## bare (001) face of TiSi₂ in the C54 structure (Strukturbericht notation), H2 adsorbed on a full inhibitor layer of ethanol (bound by EtOH → C2H5O* + H*; 5.1 per nm²), supercell area of 1.57 nm²
transition-state theory on rev-vdW-DF2//r2SCAN+rVV10 results
remark: r2SCAN+rVV10 missed its lab check on layers' densities and losses; the reference surface relaxed to a lower form; the slab has a lower form
log10 of the molecular desorption rate constant in s⁻¹ at 150 °C: 11.6
log10 of the molecular desorption rate constant in s⁻¹ at 250 °C: 11.5
log10 of the molecular desorption rate constant in s⁻¹ at 350 °C: 11.4
log10 of the molecular desorption rate constant in s⁻¹ at 450 °C: 11.3

## (2×1)-reconstructed Si(100) with each dimer capped by one NH₂ and one H (NH₂ groups all on the same side of the row), reaction [C4H9S]* + HfCl4 → Cl* + [C4H9S]HfCl3 at a full inhibitor layer of butanethiol (bound by BuSH + NH2* → C4H9S* + NH3; 3.4 per nm²), less one molecule per cell,, supercell area of 1.18 nm²
optB88-vdW//r2SCAN+rVV10 results
remark: not checked against measurements
reaction energy to the adsorbed products, relative to the separated reactants: -0.84 eV

## amorphous HfO₂ with no terminating surface groups, reaction [C4H9S]* + Hf(NMe2)4 → NMe2* + [C4H9S]Hf(NMe2)3 (Hf(NMe2)4 = tetrakis(dimethylamido)hafnium) at a full inhibitor layer of butanethiol (bound by BuSH → C4H9S* + H*; 0.8 per nm²), surface cell area 1.19 nm², p = 10 Pa
transition-state theory on ωB97M-V//r2SCAN+rVV10 results
remark: not checked against measurements; in the adsorbed product the ligand only bridges to the surface; one patch of a glass that a learned potential made; with estimated vibrations
E_a for desorption of the gaseous product (Arrhenius, 250 °C): 1.64 eV
base-10 logarithm of the product desorption rate constant in s⁻¹ at 250 °C: 6.6

## W(110) with a (2×1) array of threefold-coordinated O adatoms at a coverage of 0.5 ML, tetrakis(dimethylamido)hafnium adsorbed on a full inhibitor layer of butanethiol (bound by BuSH → C4H9S* + ½ H2; 5.3 per nm²), surface cell area 1.70 nm², p = 10 Pa
transition-state theory on optB88-vdW//r2SCAN+rVV10 results
remark: not checked against measurements; with estimated vibrations
log10 of the equilibrium fractional coverage by the intact molecule at 250 °C, ignoring reactions: -8.1

## non-crystalline InGaZnO₄ with 6.9 surface OH groups per square nanometer, reaction O-H* + Hf(MeCp)2Me(OMe) → O-Hf(MeCp)2(OMe)* + CH4 (Hf(MeCp)2Me(OMe) = methoxo(methyl)bis(methylcyclopentadienyl)hafnium), surface cell area 1.16 nm², p = 10 Pa
transition-state theory on HSE06-D3(BJ)//r2SCAN+rVV10 results
remark: r2SCAN+rVV10 missed its lab check on sticking probabilities; one patch of a glass that a learned potential made; the slab has a lower form
log10 of the forward rate constant from the adsorbed state (s⁻¹) at 250 °C: 7.1

## bare Cu(111), reaction RuO4 → RuO4* (between the inhibitors) at a full inhibitor layer of butyltrihydroxysilane (bound by Si(nBu)(OH)3 → SiC4H11O3* + ½ H2; 5.4 per nm²), less one molecule per cell,, 1.48 nm² cell, gas at 10 Pa
transition-state theory on optB88-vdW//r2SCAN+rVV10 results
remark: not checked against measurements; from a constrained structure, not a true saddle; the inhibitors move aside, over an unknown barrier; the reference layer relaxed to a lower form; the top may be a constrained point on the way into the layer; with estimated vibrations
Arrhenius activation energy referenced to the adsorbed state at 250 °C: 0.78 eV
log10 of the forward rate constant from the adsorbed state (s⁻¹) at 250 °C: 4.3
log10(k_rev/s⁻¹) at 250 °C: 2.3
log10 of the reactive sticking coefficient at 250 °C: -4.9

## clean TiN (100) facet, reaction Ru(tmm)(CO)3 → Ru(tmm)(CO)2* + CO* (Ru(tmm)(CO)3 = tricarbonyl(trimethylenemethane)ruthenium) at a full inhibitor layer of benzaldehyde (bound by benzaldehyde → benzaldehyde*; 2.2 per nm²), less one molecule per cell,, supercell area of 1.78 nm²
rev-vdW-DF2//r2SCAN+rVV10 results
remark: not checked against measurements; a higher saddle may lie on the way; from a constrained structure, not a true saddle
transition-state energy referenced to the reactants at infinite separation: 0.05 eV
ΔE‡ (from the adsorbed state): 0.80 eV
change in transition-state energy due to the inhibitor (inhibited − uninhibited, most favorable site on each): 0.34 eV

## clean Pt(111) surface, reaction Hf(NMe2)4 → Hf(NMe2)3* + NMe2* (Hf(NMe2)4 = tetrakis(dimethylamido)hafnium) at a full inhibitor layer of pyridine (bound by pyridine → C5H4N* + ½ H2; 4.2 per nm²), less one molecule per cell,, surface cell area 1.67 nm², p = 10 Pa
transition-state theory on optB88-vdW//r2SCAN+rVV10 results
remark: not checked against measurements; from a constrained structure, not a true saddle; with estimated vibrations
log10 of the forward rate constant from the adsorbed state (s⁻¹) at 250 °C: -16.8

## bare cubic TaN(100), distorted, Mo(C6H6)2 adsorbed, 1.54 nm² cell, gas at 10 Pa
transition-state theory on rev-vdW-DF2//r2SCAN+rVV10 results
remark: not checked against measurements; a lower, reacted state exists; a structure isn't fully relaxed; its electronic state is in doubt; the ideal slab's distortion is peculiar to this cell
log10 of the equilibrium fractional coverage by the intact molecule at 250 °C, ignoring reactions: -4.4

## non-crystalline SiO₂ with 4.1 surface OH groups per square nanometer, reaction [C6H5O]* + HfCl4 → Cl* + [C6H5O]HfCl3 at a full inhibitor layer of phenol (bound by phenol + OH* → C6H5O* + H2O; 4.1 per nm²), less one molecule per cell,, surface cell area 1.45 nm², p = 10 Pa
transition-state theory on HSE06-D3(BJ)//r2SCAN+rVV10 results
remark: not checked against measurements; an unconfirmed saddle; one patch of a glass that a learned potential made; the slab has a lower form; with estimated vibrations
log10 of the forward rate constant from the adsorbed state (s⁻¹) at 250 °C: -1.8

## clean Ru(0001) surface, reaction TiI4 → TiI3* + I* at a full inhibitor layer of butanethiol (bound by BuSH → C4H9S* + ½ H2; 5.7 per nm²), surface cell area 1.57 nm², p = 10 Pa
transition-state theory on r2SCAN+rVV10 results
remark: not checked against measurements; from a constrained structure, not a true saddle; its electronic state is in doubt; the final products' energy is unknown; the inhibitors move aside, over an unknown barrier; the top may be a constrained point on the way into the layer; with estimated vibrations
lg(r_net / s⁻¹) per site, competing pathways excluded, T = 250 °C: -30.0
lg(r_net / s⁻¹) per site, competing pathways excluded, T = 400 °C: -23.6
lg(r_net / s⁻¹) per site, competing pathways excluded, T = 550 °C: -19.4

## bare W-terminated WC(0001), reaction Hf(NEtMe)4 → Hf(NEtMe)3* + NEtMe* (Hf(NEtMe)4 = tetrakis(ethylmethylamido)hafnium), supercell area of 0.88 nm²
r2SCAN+rVV10 results
remark: this method missed its lab check on barriers; crowded by its periodic images
transition-state energy referenced to the reactants at infinite separation: -3.05 eV

## a-Si₂N₂O (NH₂: 1.7 nm⁻², OH: 3.4 nm⁻², NH: 3.4 nm⁻²), reaction N-H* + Hf(NMe2)4 → N-Hf(NMe2)3* + HNMe2 (Hf(NMe2)4 = tetrakis(dimethylamido)hafnium) at a full inhibitor layer of (dimethylamino)trimethylsilane (bound by SiMe3(NMe2) + H* → SiC3H9* + C2H7N; 2.5 per nm²), less one molecule per cell,, supercell area of 1.18 nm²
optB88-vdW//r2SCAN+rVV10 results
remark: not checked against measurements; its edge-sharing tetrahedra may be unusually reactive; one patch of a glass that a learned potential made; the slab has a lower form
transition-state energy referenced to the reactants at infinite separation: 0.25 eV
ΔE‡ (from the adsorbed state): 1.38 eV
change in transition-state energy due to the inhibitor (inhibited − uninhibited, most favorable site on each): 1.46 eV
reaction energy to the adsorbed products, relative to the separated reactants: -0.33 eV
overall energy change of reaction from isolated reactants to isolated products: -0.53 eV

## bare Co(0001), reaction Ru(tmm)(CO)3 → Ru(tmm)(CO)2* + CO* (Ru(tmm)(CO)3 = tricarbonyl(trimethylenemethane)ruthenium) at a full inhibitor layer of butylphosphonic acid (bound by BuPO3H2 → PC4H10O3* + ½ H2; 5.4 per nm²), 1.47 nm² cell
optB88-vdW//r2SCAN+rVV10 results
remark: not checked against measurements; a surface atom is drawn up, over an unknown barrier; from a constrained structure, not a true saddle
transition-state energy referenced to the reactants at infinite separation: 3.98 eV
ΔE‡ (from the adsorbed state): 4.43 eV
change in transition-state energy due to the inhibitor (inhibited − uninhibited, most favorable site on each): 6.20 eV

## OH-terminated hexagonal La₂O₃(0001) at a coverage of 10.0 OH nm⁻², MoCl5 adsorbed on a full inhibitor layer of aniline (bound by aniline + OH* → C6H6N* + H2O; 3.3 per nm²), less one molecule per cell,, surface cell area 1.20 nm², p = 10 Pa
transition-state theory on r2SCAN+rVV10 results
remark: not checked against measurements; the adsorbed precursor is ionized, so this holds only at about one per cell; the slab has a lower form; the surface has many forms, and lower ones may exist; with estimated vibrations
log10 of the equilibrium fractional coverage by the intact molecule at 400 °C, ignoring reactions: -2.1

## a-Al₂O₃ with 7.2 F/nm², reaction [C6H6N]H* + Ru(EtCp)2 → [C6H6N]Ru(EtCp)* + EtCpH (Ru(EtCp)2 = bis(ethylcyclopentadienyl)ruthenium) at a full inhibitor layer of aniline (bound by aniline → aniline*; 0.9 per nm²), supercell area of 1.11 nm²
rev-vdW-DF2//r2SCAN+rVV10 results
remark: not checked against measurements; an unconfirmed saddle; one patch of a glass that a learned potential made; the slab has a lower form
transition-state energy referenced to the reactants at infinite separation: 1.11 eV
ΔE‡ (from the adsorbed state): 1.89 eV

## amorphous Si3N4 with 4.3 NH2 and 4.3 NH per nm², reaction NH2* + OctPO3H2 → C8H18O3P* + NH3 (OctPO3H2 = octylphosphonic acid), 2.33 nm² cell
r2SCAN+rVV10 results
remark: one patch of a glass that a learned potential made; the slab has a lower form
ZPE correction to E_TS (reference: separated reactants): 0.15 eV

## bare Mo(110), reaction [CHO2]* + Mo(CO)6 → [CHO2]Mo(CO)5* + CO at a full inhibitor layer of HCOOH (bound by HCOOH → CHO2* + ½ H2; 7.2 per nm²), less one molecule per cell,, 1.54 nm² cell, gas at 10 Pa
transition-state theory on rev-vdW-DF2//r2SCAN+rVV10 results
remark: not checked against measurements; with estimated vibrations
lg(r_net / s⁻¹) per site, competing pathways excluded, T = 150 °C: -14.8
lg(r_net / s⁻¹) per site, competing pathways excluded, T = 250 °C: -12.7
lg(r_net / s⁻¹) per site, competing pathways excluded, T = 350 °C: -11.2

## amorphous MoO₃ with 4.1 × 10¹⁴ OH/cm² (model of Mo native oxide), reaction O-[C6H11]* + Hf(NMe2)4 → O-Hf(NMe2)3* + [C6H11]NMe2 (Hf(NMe2)4 = tetrakis(dimethylamido)hafnium) at a full inhibitor layer of 3-hexyne (bound by hexyne + H* → C6H11*; 2.7 per nm²), surface cell area 1.46 nm², p = 10 Pa
transition-state theory on HSE06-D3(BJ)//r2SCAN+rVV10 results
remark: not checked against measurements; a higher saddle may lie on the way; a structure isn't fully relaxed; from a constrained structure, not a true saddle; its electronic state is in doubt; one patch of a glass that a learned potential made; other bonds change too; the true top may be higher; with estimated vibrations
log10 of the reactive sticking coefficient at 250 °C: 0.0

## clean Ir(111) surface, MoO2Cl2 adsorbed on a full inhibitor layer of (dimethylamino)trimethylsilane (bound by SiMe3(NMe2) → SiC5H14N* + ½ H2; 1.9 per nm²), less one molecule per cell,, supercell area of 1.59 nm²
r2SCAN+rVV10 results
nearest-neighbor distance from the molecule's Cl to surface Ir: 2.42 Å
nearest-neighbor distance from the molecule's O to surface Ir: 2.05 Å
nearest-neighbor distance from the molecule's Mo to surface Ir: 2.45 Å
elevation of the precursor's Mo above the highest non-hydrogen atom of the undisturbed layer: -2.6 Å
net Bader charge on the adsorbed molecule: -0.66 e

## AlN(0001), with NH2 on three in four of the top Al atoms and NH3 on the rest, carrying the product of Ru(PhEt)(Et-chd) → Ru(PhEt)* + Et-chd, H2 adsorbed, supercell area of 1.00 nm²
rev-vdW-DF2//r2SCAN+rVV10 results
remark: not checked against measurements; includes a rearrangement of the surface; the polar slab has an unscreened field; the precursor's own reaction is doubtful
energy of molecular adsorption, with negative values meaning bound: -0.15 eV

## bare Ru(0001) vs. a-Al₂O₃ (7.2 OH/nm²), initial uptake of bis(acetylacetonato)dicarbonylruthenium with no inhibitor, precursor pressure of 10 Pa
transition-state theory on r2SCAN+rVV10 (no better than guessing on published processes) results
remark: this method missed its lab check on sticking probabilities; first steps on ideal surfaces, not a film's selectivity; one patch of a glass that a learned potential made; the slab has a lower form; this approach missed its lab check on selectivity; uptake on Ru(0001) may be too high
log10 of the uptake rate ratio of Ru(0001) to Al₂O₃ at 150 °C: 13.0
log10 of the uptake rate ratio of Ru(0001) to Al₂O₃ at 250 °C: 11.0
log10 of the uptake rate ratio of Ru(0001) to Al₂O₃ at 350 °C: 9.8

## clean Ta(110) surface, reaction [C6H5N]H* + HfCl4 → [C6H5N]HfCl3* + HCl at a full inhibitor layer of aniline (bound by aniline → C6H6N* + ½ H2; 2.4 per nm²), supercell area of 1.23 nm²
r2SCAN+rVV10 results
net Bader charge of the reacting N atom at the TS: -1.39 e
net Bader charge of the reacting H atom at the TS: 0.34 e
net Bader charge of the reacting Hf atom at the TS: 2.39 e
net Bader charge of the reacting Cl atom at the TS: -0.41 e

## clean NiAl (110) facet, reaction BuSH → SH* + C4H9* (BuSH = butanethiol), surface cell area 0.92 nm², p = 10 Pa
transition-state theory on r2SCAN+rVV10 results
remark: this method missed its lab check on sticking probabilities; the product can fall back, so it assumes a further step that takes 1 s; with estimated vibrations
lg(r_net / s⁻¹) per site, competing pathways excluded, T = 150 °C: -1.8
lg(r_net / s⁻¹) per site, competing pathways excluded, T = 250 °C: -1.8
lg(r_net / s⁻¹) per site, competing pathways excluded, T = 350 °C: -3.4
lg(r_net / s⁻¹) per site, competing pathways excluded, T = 450 °C: -4.8